| compound | symmetry | case | method | remark | result |
|---|---|---|---|---|---|
| Al7InN8 | Cm | point defect Co_Al, ordered alloy, Wyckoff position 4b, coordinated by 4 N at an average distance of 1.89 Å | HSE | this method missed its lab check on levels | FWHM at 300 K of the luminescence from electron capture by a centre of charge 0 0.55 eV |
| monoclinic diarsenic triselenide | - | point defect Ge_Se, Wyckoff position 4e, coordinated by 2 As at 2.43 Å on average | DD-RSH-CAM | a charge may not be stable | luminescence band width at 300 K for capture of a hole by the defect with charge -1 0.48 eV |
| CuAu-ordered AlGaAs2 | P-4m2 | point defect Pb_Ga, atomically ordered alloy | HSE | this method missed its lab check on levels | luminescence band width at 300 K for capture of a hole by the defect with charge 0 0.25 eV |
| normal spinel magnesium aluminium oxide | - | point defect In_Mg | HSE | this method missed its lab check on levels | luminescence band width at 300 K for capture of a hole by the defect with charge 0 0.78 eV |
| alpha-trisilicon tetranitride | P31c | point defect C_N, lattice site of multiplicity 2 and Wyckoff letter a, bonded to 3 Si, bond lengths averaging 1.73 Å | HSE | not checked against measurements | FWHM at 300 K of the luminescence from electron capture by a centre of charge 0 0.72 eV |
| hexagonal boron nitride | - | point defect Zn_i | DD-RSH-CAM | a lower state may be missing; this method missed its lab check on levels | FWHM at 300 K of the luminescence from electron capture by a centre of charge +2 0.72 eV |
| C | Fd-3m | Cu on C's site | HSE | this method missed its lab check on levels | luminescence band width at 300 K for capture of a hole by the defect with charge -1 0.32 eV |
| zinc-blende AlAs | F-43m | Ni on Al's site | HSE | this method missed its lab check on levels | FWHM at 300 K of the luminescence from electron capture by a centre of charge 0 0.26 eV |
| MgO (magnesium monoxide) | - | point defect Pb_Mg | HSE | a charge may not be stable | FWHM at 300 K of the luminescence from electron capture by a centre of charge +1 0.79 eV |
| rutile TiO2 | P42/mnm | As on Ti's site | DD-RSH-CAM | a charge may not be stable; this method missed its lab check on levels | luminescence band width at 300 K for capture of a hole by the defect with charge 0 0.70 eV |
| cubic yttrium sesquioxide | Ia-3 | point defect Ta_Y, Wyckoff position 24d, coordinated by 6 O at an average distance of 2.28 Å | HSE | a charge may not be stable | luminescence band width at 300 K for capture of a hole by the defect with charge +1 0.70 eV |
| ZrO2 (zirconium(IV) oxide) | Pca21 | point defect Au_Zr | HSE | - | luminescence band width at 300 K for capture of a hole by the defect with charge -2 0.71 eV |